First-principles data

1. Ge$_2$Pd$_3$Pt$_2$Sn$_3$ (#156): r2SCAN E$_{form}$ -0.18 eV/atom
2. Sc$_2$NiSe$_4$ (scandium nickel selenide) (#227): PBE (remark: not the ground state) E$_{form}$ -1.16 eV/atom
3. ScTl$_3$C$_3$ (scandium thallium carbide) (#194): r2SCAN E$_{form}$ 0.97 eV/atom
4. Al$_4$As$_3$P (#38): PBEsol E$_{form}$ -0.46 eV/atom
5. ReGe$_2$ (rhenium germanide) (#12): PBE E$_{form}$ 0.05 eV/atom; vs observed: ReGe2 (phase not stated): formation enthalpy = -8.37 kJ/mol (vapor-tension measurements)
6. Ta$_3$As$_5$ (tantalum arsenide) (#47): PET-OMAD-S (machine-learned potential) E$_{form}$ -0.12 eV/atom
7. aluminium orthovanadate (#88): PBEsol E$_{form}$ -2.51 eV/atom
8. LiTlSnSb2 (P-4m2): WC E$_{form}$ -0.03 eV/atom